Computed values

amorphous SiO2 surface with an OH density of 4.1 nm⁻², reaction O-[C3H9Si]* + MoO2Br2 → O-MoO2Br* + [C3H9Si]Br at a full inhibitor layer of (dimethylamino)trimethylsilane (bound by SiMe3(NMe2) + H* → SiC3H9* + C2H7N; 2.8 per nm²), less one molecule per cell,, 1.45 nm² periodic slab, gas held at 10 Pa | transition-state theory on ωB97M-V//r2SCAN+rVV10 (remark: not checked against measurements; one patch of a glass that a learned potential made; the slab has a lower form; with estimated vibrations) | log10 of the rate constant of the reaction from the adsorbed state in s⁻¹ (400 °C): 2.1
bare TiN(100) slab, reaction Hf(NMe2)4 → C8H23HfN4* + H* (by C-H scission, on the surface's metal atoms; Hf(NMe2)4 = tetrakis(dimethylamido)hafnium) at a full inhibitor layer of butylphosphonic acid (bound by BuPO3H2 → PC4H10O3* + ½ H2; 5.6 per nm²), 1.78 nm² periodic slab, gas held at 10 Pa | transition-state theory on optB88-vdW//r2SCAN+rVV10 (remark: not checked against measurements; a surface atom is drawn up, over an unknown barrier; from a constrained structure, not a true saddle; its electronic state is in doubt; with estimated vibrations) | log10 of the rate constant of the reaction from the adsorbed state in s⁻¹ (250 °C): -83.8
amorphous Al2O3 with 7.2 OH per nm², carrying the product of Mo(cht)(CO)3 → Mo(cht)(CO)2* + CO, reaction Mo(cht)(CO)2* + H2 → MoH(CO)2(cht·H)*, 1.11 nm² cell, gas at 10 Pa | transition-state theory on rev-vdW-DF2//r2SCAN+rVV10 (remark: not checked against measurements; a higher saddle may lie on the way; one patch of a glass that a learned potential made; the slab has a lower form; with estimated vibrations) | log10 of the rate constant of the reaction from the adsorbed state in s⁻¹ (250 °C): 0.6
amorphous Si3N4 surface with 4.3 NH2 nm⁻² and 4.3 NH nm⁻², reaction [C4H11N]* + MoCl5 → [C4H11N]·MoCl5 at a full inhibitor layer of butylamine (bound by BuNH2 → C4H11N*; 1.7 per nm²), less one molecule per cell,, 1.16 nm² periodic slab, gas held at 10 Pa | transition-state theory on HSE06-D3(BJ)//r2SCAN+rVV10 (remark: not checked against measurements; its edge-sharing tetrahedra may be unusually reactive; its electronic state is in doubt; one patch of a glass that a learned potential made; the slab has a lower form; with estimated vibrations) | log10 of the rate constant of the reaction from the adsorbed state in s⁻¹ (400 °C): -5.4
clean Cu(111) surface, reaction Hf(NEtMe)4 → Hf(NEtMe)3* + NEtMe* (Hf(NEtMe)4 = tetrakis(ethylmethylamido)hafnium) at a full inhibitor layer of butylphosphonic acid (bound by BuPO3H2 → PC4H10O3* + ½ H2; 5.4 per nm²), less one molecule per cell,, 1.48 nm² periodic slab, gas held at 10 Pa | transition-state theory on rev-vdW-DF2//r2SCAN+rVV10 (remark: not checked against measurements; a surface atom is drawn up, over an unknown barrier; from a constrained structure, not a true saddle; the inhibitors move aside, over an unknown barrier; the reference layer relaxed to a lower form; with estimated vibrations) | log10 of the rate constant of the reaction from the adsorbed state in s⁻¹ (250 °C): -24.0
clean Ru(0001) surface, reaction [C5H6O2]H* + Ru(EtCp)(dmpd) → [C5H6O2]Ru(EtCp)* + Hdmpd (Ru(EtCp)(dmpd) = (2,4-dimethylpentadienyl)(ethylcyclopentadienyl)ruthenium) at a full inhibitor layer of acetylacetone (enol) (bound by Hacac → C5H7O2* + ½ H2; 2.5 per nm²), 1.57 nm² periodic slab, gas held at 10 Pa | transition-state theory on rev-vdW-DF2//r2SCAN+rVV10 (remark: not checked against measurements; from a constrained structure, not a true saddle; the top may be a constrained point on the way into the layer; with estimated vibrations) | log10 of the rate constant of the reaction from the adsorbed state in s⁻¹ (250 °C): -5.3
amorphous HfO2 surface with an OH density of 6.7 nm⁻², reaction O-H* + Hf(MeCp)2Me(OMe) → O-Hf(MeCp)2Me* + MeOH (Hf(MeCp)2Me(OMe) = methoxo(methyl)bis(methylcyclopentadienyl)hafnium) at a full inhibitor layer of butanethiol (bound by BuSH + OH* → C4H9S* + H2O; 3.3 per nm²), 1.19 nm² periodic slab, gas held at 10 Pa | transition-state theory on optB88-vdW//r2SCAN+rVV10 (remark: not checked against measurements; a surface atom is drawn up, over an unknown barrier; an unconfirmed saddle; one patch of a glass that a learned potential made; with estimated vibrations) | log10 of the rate constant of the reaction from the adsorbed state in s⁻¹ (250 °C): -6.8
clean W(110) surface, reaction Hf(NEtMe)4 → Hf(NEtMe)3* + NEtMe* (Hf(NEtMe)4 = tetrakis(ethylmethylamido)hafnium) at a full inhibitor layer of acetylacetone (enol) (bound by Hacac → C5H7O2* + ½ H2; 2.7 per nm²), 1.48 nm² periodic slab, gas held at 10 Pa | transition-state theory on rev-vdW-DF2//r2SCAN+rVV10 (remark: not checked against measurements; from a constrained structure, not a true saddle; with estimated vibrations) | log10 of the rate constant of the reaction from the adsorbed state in s⁻¹ (250 °C): -51.1
amorphous TiO2 with 4.1 OH per nm², reaction O-[C4H12NSi]* + MoCl5 → O-MoCl4* + [C4H12NSi]Cl* at a full inhibitor layer of bis(dimethylamino)dimethylsilane (bound by SiMe2(NMe2)2 + H* → SiC4H12N* + C2H7N; 2.0 per nm²), 1.46 nm² cell, gas at 10 Pa | transition-state theory on optB88-vdW//r2SCAN+rVV10 (remark: not checked against measurements; one patch of a glass that a learned potential made; the adsorbed precursor is ionized, so this holds only at about one per cell; with estimated vibrations) | log10 of the rate constant of the reaction from the adsorbed state in s⁻¹ (400 °C): 5.1
Si(100)-(2×1), with one H on each dimer atom, reaction Hacac → C5H8O2* (in which the surface's Si-Si bond parts; Hacac = acetylacetone (enol)), 1.18 nm² cell, gas at 10 Pa | transition-state theory on rev-vdW-DF2//r2SCAN+rVV10 (remark: this method missed its lab check on sticking probabilities; with estimated vibrations) | log10 of the rate constant of the reaction from the adsorbed state in s⁻¹ (250 °C): -1.3
wurtzite CoO(0001) with 5.7 bridging OH per nm² (a model of cobalt's native oxide), reaction Ru(tmm)(CO)3 → Ru(tmm)(CO)2* + CO (Ru(tmm)(CO)3 = tricarbonyl(trimethylenemethane)ruthenium) at a full inhibitor layer of acetylacetone (enol) (bound by Hacac + OH* → C5H7O2* + H2O; 2.8 per nm²), less one molecule per cell,, 1.40 nm² cell, gas at 10 Pa | transition-state theory on HSE06-D3(BJ)//r2SCAN+rVV10 (remark: not checked against measurements; from a constrained structure, not a true saddle; with estimated vibrations) | log10 of the rate constant of the reaction from the adsorbed state in s⁻¹ (250 °C): -6.1